DFT results

LaRu₂GeP [I4mm], (1 0 0)-oriented surface, film thickness 6.2 Å / SG4 (remark: doubtful: it includes the strain energy of another functional's geometry) / E_surf 2.07 J/m^2
SnTe5 [P2/m], (100) surface, 5.5 Å film / LDA (remark: doubtful: it includes the strain energy of another functional's geometry) / E_surf 0.42 J/m^2
NbSiSb [P4/nmm], (1 0 1)-oriented surface, film thickness 9.9 Å / GGA-PBEsol / E_surf 1.83 J/m^2
palladium(II) selenide [R3m], (112̄0)-oriented surface, film thickness 21.2 Å / r²SCAN / E_surf 0.47 J/m^2
Zr₅Fe₄Rh [P4/mmm], (1 1 0)-oriented surface, film thickness 6.7 Å / MACE-MPA-0 (machine-learned potential) / E_surf 1.79 J/m^2
TiPd₂Au₄ [C2/m], (1 0 0)-oriented surface, film thickness 13.5 Å / GGA-PBEsol / E_surf 1.64 J/m^2
Al₂GeO₅ [Cmcm], (0 0 1)-oriented surface, film thickness 9.4 Å / HSE / E_surf 1.42 J/m^2
K₂LaO₆At [Fm3̄m], (1 1 0)-oriented surface, film thickness 9.2 Å / PET-MAD-S 1.6 (machine-learned potential) / E_surf 1.02 J/m^2
BaPd₂InAl [P4/nmm], (1 0 0)-oriented surface, film thickness 6.8 Å / r2SCAN+rVV10 / E_surf 0.96 J/m^2
Ag₄Al₅ [P1̄], (1 0 0)-oriented surface, film thickness 8.1 Å / EAM (force field) / E_surf 1.15 J/m^2
RuNiGeSi [P2₁], (1 0 0)-oriented surface, film thickness 9.3 Å / r²SCAN / E_surf 2.05 J/m^2
Ni₇Al [I4/mmm], (1 0 0)-oriented surface, film thickness 3.5 Å / r²SCAN / E_surf 2.47 J/m^2
tetragonal germanium phosphide, (1 1 0)-oriented surface, film thickness 5.0 Å / HISS (remark: doubtful: it includes the strain energy of another functional's geometry) / E_surf 0.50 J/m^2
KIrF6 [R-3m], (11-20) surface, 3.8 Å film / GGA-PBEsol / E_surf 0.07 J/m^2
Y₂CuGa [Fm3̄m], (1 1 0)-oriented surface, film thickness 12.3 Å / HSE (remark: doubtful: it includes the strain energy of another functional's geometry) / E_surf 1.17 J/m^2
Ir₂PdSi₂ [P4/mbm], (1 0 0)-oriented surface, film thickness 7.0 Å / GGA-PBEsol / E_surf 2.33 J/m^2
FePdSb₄ [P2₁/c], (0 1 0)-oriented surface, film thickness 12.7 Å / MACE-MPA-0 (machine-learned potential) (remark: doubtful: the cells may differ in a second way, such as a distortion that only some of them made, so their differences needn't come from the stated change) / E_surf 0.40 J/m^2
BaNiO3 [P63mc], (11-20) surface, 8.4 Å film / PET-OMat-S (machine-learned potential) / E_surf 0.90 J/m^2
Sr₂BiF₂ [I4/mmm], (1 0 1)-oriented surface, film thickness 11.6 Å / SOGGA (remark: doubtful: it includes the strain energy of another functional's geometry) / E_surf 0.61 J/m^2
Cd2ZnSe3 [P31m], (10-10) surface, 12.6 Å film / WC (remark: doubtful: it includes the strain energy of another functional's geometry) / E_surf 0.36 J/m^2
ZrPtIn [F4̄3m], (1 1 0)-oriented surface, film thickness 4.5 Å / GGA-PBEsol / E_surf 1.53 J/m^2
InNiSb [F4̄3m], (1 1 0)-oriented surface, film thickness 6.6 Å / SG4 (remark: doubtful: it includes the strain energy of another functional's geometry) / E_surf 0.86 J/m^2
Ti₆AuGa₅ [Immm], (0 0 1)-oriented surface, film thickness 17.7 Å / PET-MAD-S 1.6 (machine-learned potential) / E_surf 1.77 J/m^2
Pb₃CdSeTe₃ [Cm], (0 1 0)-oriented surface, film thickness 11.0 Å / r²SCAN / E_surf 0.35 J/m^2
LaAuZn₂Si [Imm2], (0 1 0)-oriented surface, film thickness 12.7 Å / SevenNet-0 (machine-learned potential) / E_surf 0.84 J/m^2
K₃Na₃Bi₂ [P3m1], (112̄0)-oriented surface, film thickness 11.3 Å / HSEsol (remark: doubtful: it includes the strain energy of another functional's geometry) / E_surf 0.29 J/m^2
Sc₃SnO [P4/mbm], (1 0 1)-oriented surface, film thickness 12.7 Å / HSE (remark: doubtful: it includes the strain energy of another functional's geometry) / E_surf 1.15 J/m^2
Pt₅Pd₃ [P4/mmm], (1 1 0)-oriented surface, film thickness 7.8 Å / EAM (force field) / E_surf 2.07 J/m^2
MgCdSeTe [R3m], (112̄0)-oriented surface, film thickness 8.8 Å / PET-MAD-S 1.6 (machine-learned potential) / E_surf 0.34 J/m^2
MnAg₃S₄ [I4̄2m], (1 0 0)-oriented surface, film thickness 11.2 Å / GGA-PBEsol / E_surf 0.42 J/m^2
TiNi₂Al₅ [I4/mmm], (1 0 0)-oriented surface, film thickness 5.9 Å / HSE12s (remark: doubtful: it includes the strain energy of another functional's geometry) / E_surf 1.91 J/m^2
KInS [Cmcm], (0 0 1)-oriented surface, film thickness 9.0 Å / r2SCAN+rVV10 / E_surf 0.31 J/m^2